DFT results

When Re4MnIr5 in Pmma is calculated with r2SCAN, from the Fermi surface, the average Drude plasma frequency is 3.89 eV.